A pair made of F in an interstitial position and Mn incorporated on the Ga sublattice in GaN (charge 0, spin 3/2, about Cs symmetry, nucleus: Ga with 4 N at 1.94 to 1.98 Å, 3.22 Å from the atom with the most spin, mean of 2 alike) was studied in r2SCAN on HSE06 geometries (remark: the isotropic part lacks core polarization; in a test radical the isotropic part was over 25% off the all-electron value), where its isotropic ⁶⁹Ga hyperfine coupling a equals 21.7 MHz and its axial ⁶⁹Ga hyperfine coupling b (A∥ = a + 2b) equals 1.30 MHz.

Within r2SCAN on HSE06 geometries, a pair made of Cl incorporated on the O sublattice and Ca incorporated on the Ga sublattice in beta-Ga2O3 (C2/m) (charge +2, spin 1, on the Ga site with 4 O at a mean 1.84 Å and the O site with 3 Ga at a mean 1.91 Å, about C1 symmetry, nucleus: Ga with 6 O at 1.88 to 2.07 Å, 3.89 Å from the atom with the most spin) (remark: the isotropic part lacks core polarization; in a test radical the isotropic part was over 25% off the all-electron value) is found to have an isotropic ⁶⁹Ga hyperfine coupling a of -43.4 MHz and an axial ⁶⁹Ga hyperfine coupling b (A∥ = a + 2b) of -0.77 MHz.

Within PBEsol on HSE06 geometries, a pair made of a P vacancy and Cd incorporated on the Ga sublattice in GaP (charge +1, spin 1/2, about Cs symmetry, nucleus: Ga with 3 P at 2.32 Å, with the most spin, mean of 2 alike) (remark: this charge is never the stable one; the isotropic part lacks core polarization) is found to have an isotropic ⁶⁹Ga hyperfine coupling a of 69.1 MHz and an axial ⁶⁹Ga hyperfine coupling b (A∥ = a + 2b) of 31.8 MHz.